First-principles data

Si-I, nitrogen substitutional adjacent to a platinum substitutional, charge 0, spin 1/2, about C1 symmetry, nucleus: Si with 1 Pt at 2.34 Å and 3 Si at 2.35 to 2.40 Å, 2.34 Å from the atom with the most spin / HSE (remark: this charge is never the stable one) / net spin on the atom (in its Voronoi cell): 0.074 electrons / net s spin on the atom (in its PAW sphere): 0.005 electrons / net p spin on the atom (in its PAW sphere): 0.019 electrons / net d spin on the atom (in its PAW sphere): 0.003 electrons
baddeleyite (ZrO₂), oxygen divacancy, charge -1, spin 1/2, on the O site with 4 Zr at a mean 2.21 Å and the O site with 4 Zr at a mean 2.21 Å, about Ci symmetry, nucleus: Zr with 6 O at 2.05 to 2.29 Å, 3.36 Å from the atom with the most spin, mean of 2 alike / PBEsol on HSE06 geometries / net spin on the atom (in its Voronoi cell): 0.073 electrons
α-quartz SiO₂, boron on the silicon site adjacent to germanium on the silicon site, charge +1, spin 1, about C1 symmetry, nucleus: Si with 4 O at 1.59 to 1.69 Å, 1.69 Å from the atom with the most spin / HSE (remark: HSE06, which gave the structure, may spread the hole too far) / net spin on the atom (in its Voronoi cell): -0.008 electrons / net s spin on the atom (in its PAW sphere): -0.003 electrons / net p spin on the atom (in its PAW sphere): -0.007 electrons / net d spin on the atom (in its PAW sphere): -0.002 electrons
monoclinic HfO₂, carbon on the oxygen site adjacent to nitrogen on the oxygen site, charge 0, spin 1/2, on the O site with 4 Hf at a mean 2.20 Å and the O site with 3 Hf at a mean 2.08 Å, about C1 symmetry, nucleus: Hf with 6 O at 2.02 to 2.36 Å and 1 C at 2.31 Å, 2.31 Å from the atom with the most spin / r²SCAN on HSE06 geometries (remark: this charge is never the stable one) / net spin on the atom (in its Voronoi cell): 0.033 electrons
4H-SiC, chromium on the silicon site, 4H polytype, charge -2, spin 2, on the quasi-cubic site of Si, about C3v symmetry, nucleus: Si with 4 C at 1.83 to 1.92 Å, 3.09 Å from the atom with the most spin, mean of 3 alike / PBEsol on HSE06 geometries / net spin on the atom (in its Voronoi cell): 0.040 electrons
zincblende Si₀.₅Ge₀.₅ (space group No. 216), germanium–silicon divacancy, an ordered alloy, charge +1, spin 1/2, about Cs symmetry, nucleus: Ge with 4 Si at 2.38 to 2.44 Å, 5.97 Å from the atom with the most spin, mean of 2 alike / HSE / net spin on the atom (in its Voronoi cell): 0.022 electrons / net s spin on the atom (in its PAW sphere): 0.003 electrons / net p spin on the atom (in its PAW sphere): 0.012 electrons
β-Si₃N₄ (space group No. 176), antisite silicon on the nitrogen sublattice adjacent to a nitrogen-site vacancy, charge -1, spin 1/2, on the N site with 3 Si at a mean 1.74 Å and the N site with 3 Si at a mean 1.74 Å, about C1 symmetry, nucleus: Si with 3 N at 1.75 to 1.77 Å, with the most spin / r²SCAN on HSE06 geometries (remark: this charge is never the stable one) / net spin on the atom (in its Voronoi cell): 0.385 electrons